First-principles data

CrAuS2 (R-3m, #166) (+2% biaxial strain in the (10-10) plane, other dimensions held) was studied in r²SCAN50, where its calculated band gap equals 4.52 eV.

Within HSE06 hybrid DFT, TiSrF5 (C2/c, #15) (at 1.5 GPa) is found to have a largest atomic spin magnetic moment of 0.761 μ_B.

Within r2SCAN meta-GGA, Ni3CuAl2 (P4/mmm) is found to have an average DOS within approximately ±0.2 eV of the Fermi level of 0.503 states/eV per atom, an orientationally averaged unscreened plasma frequency of 5.692 eV, an unscreened plasma energy in the basal plane of 6.209 eV, a Drude plasma frequency for light polarized along c of 4.482 eV, a ρ0λ averaged over transport directions of 8.484 10⁻¹⁶ Ω m² and a ρ0λ within the basal plane of 7.683 10⁻¹⁶ Ω m².

SnMn3Sc2 (C2/m, #12) was studied in HSE06 hybrid DFT, where its volume equals 19.9 Å³ per atom.

Within SevenNet-0+D3(BJ) (machine-learned potential), HfBaAs2O8 (C2/m, #12) (remark: without LO-TO splitting) is found to have a highest optical phonon frequency at Γ of 909 cm⁻¹.

Zr3S4Se2 (Cm) was studied in r²SCAN+rVV10, where its average distance from S to its 3 nearest neighbors equals 2.565 Å.

ZrHfS3Te (P3m1, #156) was studied in PET-MAD-S 1.6 (machine-learned potential) (remark: doubtful: it includes the strain energy of another functional's geometry), where its heat of formation equals -1.63 eV per atom.

Pd3Co (P4/mmm, #123) (-2% biaxial strain in the (001) plane) was studied in CHGNet 0.3.0 (machine-learned potential), where its volume equals 14.3 Å³ per atom.

ZnHg3CdTe5 (R3m, #160) was studied in Stillinger-Weber (force field) (remark: without LO-TO splitting), where its highest optical phonon frequency at Γ equals 261 cm⁻¹.

Within HSE06 hybrid DFT, Zn2La3 (Immm, #71) (remark: without LO-TO splitting) is found to have a highest optical phonon frequency at Γ of 130 cm⁻¹.

Within r2SCAN meta-GGA, Tl3InP2As2 (C2) is found to have a D_calc of 6.819 g/cm³, a mean nearest-neighbour distance of 2.609 Å, a unit-cell edge length a of 13.67 Å, a lattice parameter b of 6.119 Å, a c of 6.118 Å and an interaxial angle β in the conventional cell of 116.5 °.

Within SevenNet-0 (machine-learned potential), pyrite-type PtSb2 (Pa-3) (-2.25% biaxial strain in the (001) plane, other dimensions held) is found to have a lowest ω_opt(Γ) (< 0 if imaginary) of 40.24 cm⁻¹.

Within PET-MAD-S 1.6 (machine-learned potential), Si7C (Pmm2, #25) is found to have a volume of 17.2 Å³ per atom.

GaAl3S4Te2 (Cm, #8) was studied in DFT-LDA, where its calculated band gap equals 0.00 eV.

Within MACE-MPA-0 (machine-learned potential), W4Mo3 (R-3m) is found to have a heat of formation of 0.00 eV per atom.

Mo4Si2CN (P-3m1, #164) (on the lattice of Ti4Si2CN) was studied in optB86b-vdW, where its average DOS within approximately ±0.2 eV of the Fermi level equals 0.879 states/eV per atom.